First-principles data

[r2SCAN+rVV10 with HSE06 band edges] RhF₃(101̄4)/BaSnF₆(011̄2) heterostructure: valence offset (film less substrate) = 2.82 eV, conduction offset (film less substrate) = -1.73 eV
[r2SCAN+rVV10] Pm-3m ScAl3(110) on Fm-3m HfO2(110) (remark: this method failed a lab check: work of separation): work of separation = 1.60 J/m²
[DFT-r2SCAN] CuGa₂/AlGaN₂(0001̄) interface: interface energy = 1.05 J/m²
[DFT-r2SCAN] Ti3Ag on amorphous HfO2 (remark: a learned potential made the glass): work function of the parted electrode = 3.610 eV, unrelaxed work of separation = 3.022 J/m²
[r2SCAN+rVV10] I4/mmm WSi2(001) on P-4m2 AlInAs2(100) [zincblende (110)]: shortest distance across = 2.34 Å, interface dipole = -0.07 eV
[DFT-r2SCAN] Tl/Ga₂AsP(110) interface: interface energy = 0.76 J/m²
[r2SCAN+rVV10] TaMoN(001)/MgTe₂O₅(110) junction: shortest distance across = 1.88 Å, interface dipole = -1.74 eV
[r2SCAN with HSE06 band edges] Pd2Ge on diamond(111) (remark: this method failed its lab check): electron barrier = 4.13 eV, hole barrier = 1.17 eV
[r2SCAN+rVV10] Fm-3m Rh(111) on P42/nmc ZrO2(101) (remark: this method failed a lab check: work of separation): work of separation = 1.59 J/m²
[r2SCAN with HSE06 band edges] AuCu/ZnO(0001̄) interface (remark: this method failed its lab check): electron barrier = 0.33 eV, hole barrier = 2.17 eV
[r2SCAN+rVV10] Cu₃Au(111) deposited on Ca-ended CaZrO₃(010) (orthorhombic perovskite structure): spacing = 2.33 Å
[r2SCAN with hybrid band edges] Zr₀.₉Ti₀.₁O₂ in contact with Ge₇Sn (remark: a learned potential made the glass; this method failed its lab check): electron barrier = 2.50 eV, hole barrier = 3.007 eV
[r2SCAN+rVV10] Ti₅Si₃(101̄0)/ZnWO₄(110) junction (remark: this method failed a lab check: work of separation): work of separation = 3.27 J/m²
[r2SCAN+rVV10 with HSE06 band edges] fcc Co(111)/Rb₂Se(111) interface (remark: this method failed a lab check: a barrier's change between two metals on one substrate): electron barrier = 2.17 eV, hole barrier = 0.46 eV
[r2SCAN+rVV10 with HSE06 band edges] MoO₃(100)/MgAs₄(100) heterostructure: valence offset (film less substrate) = -2.19 eV, conduction offset (film less substrate) = -0.39 eV
[DFT-r2SCAN] RuO2 on β-Ga2O3(010): interface energy = 1.12 J/m²